Calculated properties

Q: What does Boltzmann equation in PET-MAD, on a structure that the potential relaxed and DFT didn't give for trigonal TlNi3ScHf3Te8 [P3m1] (temperature: 300)?
A: The orientationally averaged κph at T = 300 K from the BTE with MLIP force constants is 0.82 W/(m K), the largest eigenvalue of the κl tensor at 300 K (MLIP + BTE) is 1.17 W/(m K), the smallest principal value of the MLIP-based BTE lattice thermal conductivity tensor at 300 K is 0.12 W/(m K), the κph anisotropy ratio (max/min, 300 K, MLFF + BTE) is 9.67, the directionally averaged lattice thermal conductivity κL of the isotopically pure crystal at 300 K from the phonon BTE with an ML potential is 0.83 W/(m K) and the phonon ⟨Γ/ω⟩ at 300 K (MLIP, BTE) is 2.46 %.

Q: What does Boltzmann equation in PET-MAD, on a structure that the potential relaxed and DFT didn't give for tetragonal Ba3Hf2O7 [I4/mmm] (temperature: 300)?
A: The orientationally averaged κph at T = 300 K from the BTE with MLIP force constants is 4.70 W/(m K), the largest eigenvalue of the κl tensor at 300 K (MLIP + BTE) is 5.57 W/(m K), the smallest principal value of the MLIP-based BTE lattice thermal conductivity tensor at 300 K is 2.95 W/(m K), the κph anisotropy ratio (max/min, 300 K, MLFF + BTE) is 1.89, the directionally averaged lattice thermal conductivity κL of the isotopically pure crystal at 300 K from the phonon BTE with an ML potential is 4.71 W/(m K) and the phonon ⟨Γ/ω⟩ at 300 K (MLIP, BTE) is 2.42 %.

Q: What does Boltzmann equation in PET-MAD, on a structure that the potential relaxed and DFT didn't give for tetragonal Be2SiS4 [P-42m] (temperature: 300)?
A: The orientationally averaged κph at T = 300 K from the BTE with MLIP force constants is 16.89 W/(m K), the largest eigenvalue of the κl tensor at 300 K (MLIP + BTE) is 16.95 W/(m K), the smallest principal value of the MLIP-based BTE lattice thermal conductivity tensor at 300 K is 16.77 W/(m K), the κph anisotropy ratio (max/min, 300 K, MLFF + BTE) is 1.01, the directionally averaged lattice thermal conductivity κL of the isotopically pure crystal at 300 K from the phonon BTE with an ML potential is 17.29 W/(m K) and the phonon ⟨Γ/ω⟩ at 300 K (MLIP, BTE) is 0.47 %.

Task: estimate the Boltzmann equation in PET-MAD, on a structure that the potential relaxed and DFT didn't result for orthorhombic LaCuO3 [Pnma] (temperature: 300).
Answer: orientationally averaged κph at T = 300 K from the BTE with MLIP force constants 6.07 W/(m K), largest eigenvalue of the κl tensor at 300 K (MLIP + BTE) 8.31 W/(m K), smallest principal value of the MLIP-based BTE lattice thermal conductivity tensor at 300 K 4.87 W/(m K), κph anisotropy ratio (max/min, 300 K, MLFF + BTE) 1.71, directionally averaged lattice thermal conductivity κL of the isotopically pure crystal at 300 K from the phonon BTE with an ML potential 6.10 W/(m K) and phonon ⟨Γ/ω⟩ at 300 K (MLIP, BTE) 1.87 %